First-principles data

Compound & Symmetry & Method & Result & measured \\
\hline
Ga2S3 & R-3m & r²SCAN+D4 & volumetric mass density 4.14 g/cm^3; formation energy ΔE$_{cp}$ relative to the most competing phases 150 meV per atom & Ga2S3 (α): density 3.65 g/cm³ \\
LiZnCoF$_6$ & No. 102 & r²SCAN+U & volumetric mass density 4.19 g/cm^3; formation energy ΔE$_{cp}$ relative to the most competing phases 1 meV per atom & - \\
BaNi$_2$P$_2$ & No. 139 & PBEsol & volumetric mass density 5.96 g/cm^3; electronic DOS g(E$_F$) 0.70 per eV per atom & - \\
K$_3$Cu$_3$Sb$_2$ & No. 166 & r2SCAN & volumetric mass density 4.07 g/cm^3; formation energy ΔE$_{cp}$ relative to the most competing phases 66 meV per atom; cohesive energy E$_c$ 2.71 eV atom⁻¹ & - \\
TiZnAl$_2$ & No. 119 & r2SCAN & volumetric mass density 4.51 g/cm^3; cohesive energy E$_c$ 3.62 eV atom⁻¹; electronic DOS g(E$_F$) 0.58 per eV per atom & - \\
ScZrPdN & No. 63 & r2SCAN & volumetric mass density 7.00 g/cm^3; formation energy ΔE$_{cp}$ relative to the most competing phases 145 meV per atom; cohesive energy E$_c$ 5.96 eV atom⁻¹; electronic DOS g(E$_F$) 0.53 per eV per atom & - \\
NaMnF3 & R3c & r²SCAN+U & volumetric mass density 3.44 g/cm^3; formation energy ΔE$_{cp}$ relative to the most competing phases -4 meV per atom & NaMnF3 (Pnma): density 3.492 g/cm³ (X-ray density) \\
gallium(III) telluride (Ga$_2$Te$_3$) & No. 9 & r2SCAN & volumetric mass density 5.40 g/cm^3; formation energy ΔE$_{cp}$ relative to the most competing phases -3 meV per atom; cohesive energy E$_c$ 2.90 eV atom⁻¹ & Ga2Te3 (F-43m): cohesive energy 3.04 eV per atom (heats of formation); Ga2Te3 (α, F-43m): density 5.57 g/cm³ (300 K) \\